Simulation summary

When a (101) slab of AlPo₂Tl (I4/mcm) (10.7 Å film) is calculated with sX-LDA, the E_vac − E_VBM is 5.00 eV.

When the (010) surface of LuBiO4 (C2/c) (16.4 Å film) is calculated with HSE06 hybrid DFT, the E_vac − E_VBM is 8.29 eV.